First-principles data

Hf6NiSb2 in P31m, substitutional indium on the antimony site (In_Sb), 1 out of 6
functional: DFT (r2SCAN)
remark: doubtful: it includes the strain energy of another functional's geometry
substitutional energy: 1.29 eV

zirconium germanate in P4/nbm, substitutional bismuth on the germanium site (Bi_Ge), 1 out of 4
functional: DFT (r2SCAN)
substitutional energy: 3.92 eV

Ca3PbF8 in Cmmm, substitutional chlorine on the fluorine site (Cl_F) (next to 3 Ca, 6 F and 1 Pb), 1 out of 16
functional: SevenNet-l3i5 (machine-learned potential)
substitutional energy: 3.06 eV

tantalum nitride in P63/mmc, substitutional oxygen on the nitrogen site (O_N), 1 out of 18
functional: DFT (PBEsol)
remark: doubtful: it includes the strain energy of another functional's geometry
substitutional energy: -0.28 eV

6R-TaS2 in R3m, P substituting for S (site 4 of 4), 1 in 16
functional: PET-OMAD-S (machine-learned potential)
remark: doubtful: it includes the strain energy of another functional's geometry
substitutional energy: 2.01 eV

palladium in Fm-3m, substitutional gold (Au_Pd), 1 out of 27
functional: DFT (r2SCAN)
substitutional energy: -0.22 eV

monoclinic sodium hydroxide in P21/m, substitutional strontium on the sodium site (Sr_Na), 1 out of 16
functional: DFT (PBE)
remark: doubtful: it includes the strain energy of another functional's geometry
substitutional energy: -1.01 eV

Ga2Al3P4As in Cm, substitutional lead on the aluminum site (Pb_Al) (site 2 of 3), 1 out of 9
functional: DFT (PBEsol)
substitutional energy: 2.42 eV

sinoite (disilicon dinitride oxide), substitutional antimony on the silicon site (Sb_Si), 1 out of 12
functional: DFT (PBEsol)
substitutional energy: 6.21 eV

Cd3HgTe4 in R3m, substitutional arsenic on the tellurium site (As_Te) (site 1 of 4), 1 out of 16
functional: DFT (PBE)
substitutional energy: 1.38 eV

chromium silicon telluride in R-3, substitutional iron on the silicon site (Fe_Si), 1 out of 6
functional: rev-vdW-DF2
substitutional energy: 1.08 eV

Ca2SrMgSi2 in P21/c, substitutional titanium on the calcium site (Ti_Ca) (8-fold site), 1 out of 8
functional: PET-OMat-S+D3(BJ) (machine-learned potential)
substitutional energy: 1.47 eV